Simulation summary

bare MgO(100), reaction Mg* + 2 HCl(g) + 2 NH3(g) → Mg vacancy holding 2 H + MgCl2(NH3)2(g) at a top Mg atom (originally bonded to 5 O), 1.41 nm² cell / r²SCAN+rVV10 (remark: not checked against measurements) / overall reaction energy per atom removed: -1.39 eV
cubic tantalum in Im-3m, no. 229, tensile axis ∥ [110], all other σ_ij = 0 / r²SCAN / volume change at 1% tensile strain: 0.3 % / volume change at 2.5% tensile strain: 0.8 % / volume change at 5% tensile strain: 1.6 % / volume change at 7.5% tensile strain: 2.4 %
F on O's site in amorphous InGaZnO4 of low density (4.75 g/cm³), at an O site originally bonded to Ga at 1.82 Å, In at 2.15 Å, In at 2.16 Å, Fermi level at the conduction band minimum, against ½F2 and ½O2 / DD-PBE0 (remark: a learned potential made the glass; not checked against measurements; one site in one model) / E_f (q = +1): 0.09 eV
gas-phase PtCl(CO)2 fragmentation yielding PtCl(CO) and CO / ωB97M-V//ωB97X-D3(BJ) (remark: not checked against measurements) / bond dissociation energy at 0 K: 0.80 eV
reaction Ti(N(CH3)2)3(Cp)* → Ti(N(CH3)2)2(Cp)* + N(CH3)2* on Si-terminated C49-TiSi2(021) (axes a < c < b) / RPBE//rev-vdW-DF2 (remark: this method puts whole depositions too far uphill) / Δ_rE for separately adsorbed species: -0.58 eV
the gas-phase dissociation C(OH) → C + OH / r²SCAN-D4//ωB97X-D3(BJ) (remark: not checked against measurements) / bond dissociation energy at 0 K: 5.56 eV
gaseous CuFCl, name: chlorofluorocopper / ωB97M-V//ωB97X-D3(BJ) / energy of the relaxed anion relative to the anion at the neutral geometry: -0.05 eV
polar orthorhombic (Pca21) Hf0.5Zr0.5O2 with Al on 6.25% of the cation sites and compensating vacancies on 1.56% of the O sites, (001) film at -3% biaxial strain, one quasi-random Hf15Zr15Al2O63 cell, uniform polarization reversal with oxygen crossing the cation planes, through Pbcm / LDA (remark: the same calculation in r2SCAN+rVV10 missed its lab check; real films switch at far lower fields) / intrinsic E_c from the steepest slope of the path (forward): 15.8 MV/cm / theoretical intrinsic coercivity from the steepest slope of the polarization-reversal path, backward: 12.8 MV/cm
self-trapped-hole peroxide state (q = +2) in a-In-Ga-Zn-O with In:Ga:Zn = 1:1:2, localized within a few Å of a VBM O site, initial d(O–Zn) = 1.83, 1.91, 1.92 Å, E_F = E_CBM, vs. the pristine film / r²SCAN (remark: a learned potential made the glass; not checked against measurements, and a related check on crystals missed; one site in one model; the holes would rather be in the valence band) / E_f (q = +2): 3.33 eV
diffusion of subsurface H toward the Ru(10-10) surface, areal density 1.4 H atoms/nm², from the strongest binding site no more than 2.15 Å below the surface to the strongest one on it, ignoring tunnelling / r²SCAN+rVV10 + harmonic transition-state theory on rescaled rev-vdW-DF2 geometries and vibrations / log₁₀ rate constant (s⁻¹) at 200 °C: 11.2 / log₁₀ rate constant (s⁻¹) at 300 °C: 11.5 / log₁₀ rate constant (s⁻¹) at 400 °C: 11.8
abstraction reaction Ta(CH3)3Cl2 + SiH3 → Ta(CH3)3Cl + SiH3Cl in the gas phase / transition-state theory with Eckart tunneling on ωB97M-V//ωB97X-D3(BJ) (remark: not checked against measurements; part of the path wasn't followed, so the barrier may be higher; overstated, as the saddle lies below the reactants; strong spin-orbit coupling is left out) / log10(k_∞/k_coll) at 100 °C: -0.6 / log10(k_∞/k_coll) at 200 °C: -1.2 / log10(k_∞/k_coll) at 300 °C: -1.7 / log10(k_∞/k_coll) at 400 °C: -2.0
Mo(110) (clean surface), C atom (bonded to 3 H and C) of intact adsorbed BuNH2, coverage = 0.89/nm2 / r²SCAN ΔSCF on r²SCAN+rVV10 geometries (remark: not checked against measurements; the hole is probably overscreened in this small cell) / core-level C 1s binding-energy shift (relative to C bonded to 3 H and C in gaseous BuNH2, after adding the adsorbate-free surface's work function): -0.96 eV / final-state (screening) part of the C 1s shift (relative to C bonded to 3 H and C in gaseous BuNH2, after adding the adsorbate-free surface's work function): -1.92 eV
P21/c monoclinic Hf0.5Zr0.5O2 with 12.5% Al and 6.25% Ge cation-site substitution and 3.12% compensating O-site vacancies, zero pressure, one Hf13Zr13Al4Ge2O62 SQS / LDA (remark: not checked against measurements) / shortest pseudocubic lattice parameter: 5.032 angstrom / middle pseudocubic lattice parameter: 5.075 angstrom / largest of the three pseudocubic cell lengths: 5.210 angstrom
the first intermediate in the aqueous cleavage of the B-O bond of BF2-OSi(OH)3 (a cluster model of borosilicate glass) by acid hydrolysis with H3O⁺, 3 further explicit waters, etchant at 1 mol/L, associative path; at this point: adduct / ωB97M-V/SMD//B3LYP-D4 / Wiberg bond index of the B–O bond to the leaving group: 0.81 / intrinsic atomic orbital partial charge on the central boron atom: 1.05 e / leaving-oxygen IAO charge: -0.91 e
amorphous phase of In-Ga-Zn-O with 3:1:1 cation stoichiometry, O atom (bonded to 3 In and 1 Ga at 1.99 to 2.28 Å), defect-free, melt-quenched sample 2 / r²SCAN with semicore states (remark: such values missed their lab check; a learned potential made the glass) / C_Q(¹⁷O): 2.02 MHz
BPSG (Si28B6P4O75 model, Si:B:P = 14:3:2), reaction P-O + H2 → P-H + H-O of one molecule with one P-O bond, at one 1.57 Å bond picked for a low product, with the attacked P bonded to 4 O, and the leaving O to 1 P and 1 Si at an angle of 163° to the bond, at the transition state / r²SCAN+rVV10 (remark: the glass is a bond-switching model; the highest of 2 saddles; the H passes by way of another atom; a higher saddle may lie on the way) / atoms-in-molecules (AIM) charge on the P undergoing attack: 3.67 e / Bader charge of the leaving oxygen: -1.61 e / Bader charge on the attacking H atom of the molecule: -0.45 e / Bader charge of the transferred hydrogen: 0.48 e
first transition state in the aqueous oxidation of the Si-Si bond of Si(OH)3-SiH3 (a cluster model of silicon) by HO2⁻, 3 further explicit waters, etchant at 1 mol/L, multistep oxidation; at this point: Si-O forms / ωB97M-V/SMD//B3LYP-D4 / Si(central)–Si(leaving) Wiberg index: 0.87 / intrinsic atomic orbital partial charge on the central silicon atom: 1.53 e / leaving-silicon IAO charge: 0.25 e / WBI(Si–O, forming): 0.24
reaction of HF2⁻ with Ge(GeH3)2(OH)-H (a germanium cluster model) in water that breaks the Ge–H bond, 3 added explicit waters, c(etchant) = 1 mol/L, along the associative path / ωB97M-V/SMD//B3LYP-D4 (remark: this method missed its lab check) / relative electronic energy of the pre-reactive complex (separated reactants set to zero): -40.7 kJ/mol / electronic energy of the intermediate adduct with respect to the isolated reactants: -20.7 kJ/mol / electronic energy of transition state 2, where the germanium–hydrogen bond breaks and hydrogen is transferred, relative to infinitely separated reactants: 57.6 kJ/mol / electronic energy of the product complex relative to the isolated reactants: -38.5 kJ/mol
adsorbate-free CoSi2(111) cut to expose an intact Si-Co-Si sandwich layer, O atom (bonded to 2 O) of intact adsorbed O3, coverage = 0.91/nm2 / PBEsol ΔSCF on r²SCAN+rVV10 geometries (remark: not checked against measurements; at best metastable, as a reacted form is lower) / core-level O 1s binding-energy shift (relative to O bonded to 2 O in gaseous O3, after adding the adsorbate-free surface's work function): -9.97 eV
Si(100)-(2×1):F with one F per dimer atom, etch step (*O)(*Si)(*SiF)SiF + HF(g) → (*O)(*SiF)SiF2 + *SiH (HF breaking the Si-Si back bond; O inserted in one of its back bonds), 1.18 nm² surface cell / HSE06-D3(BJ)//r²SCAN+rVV10 (remark: not checked against measurements) / E_ads of the reactant (negative if bound): -0.36 eV / ΔE (separated reactants → product): -1.25 eV
the gas-phase reaction Nb(N(CH3)2)5 → Nb(CH3NCH2)(N(CH3)2)3 + HN(CH3)2 / PBE0-D3(BJ) (remark: not checked against measurements) / ΔH_rxn at 298 K: 68.2 kJ/mol / ΔrS at 298 K, 1 bar: 204 J/(mol K)
cubic titanium nitride (2 2 3) surface in Fm-3m, no. 225, miscut from nitrogen-terminated (111), not reconstructed, energetically preferred edge in PBEsol at the middle of the chemical potential range, most undercoordinated atom N with 3 neighbors, 0.33 N atoms per period short of the bulk-plus-terrace count / r²SCAN+rVV10 on rescaled PBEsol geometries (remark: not checked against measurements) / work function φ: 6.07 eV [lab value: TiN (Fm-3m): work function 4.7 eV]
Nb substituting for Hf in a TiN(001)/monoclinic HfO2(010)/TiN(001) stack, 3.1 angstrom from the electrode's outer atomic plane at interface no. 1, inside monoclinic HfO2, bonding partners 7 O, 9.4×10¹³ per square centimetre / HSE06 (remark: one site in one model; includes another atom's leaving its site; includes a wider rearrangement of the stack; a hybrid's energy for a metal is a doubtful reference; not checked against measurements) / formation energy at the electrode's Fermi level (against bcc Nb and hcp Hf): 2.93 eV
Co adatom on single-layer 1T-PtSe2, before reaction with the surface / r²SCAN+rVV10 (remark: this method missed its lab check; rests on an intact structure that is metastable against reacting with the surface) / E_bind vs. free atom (> 0 if bound): 2.35 eV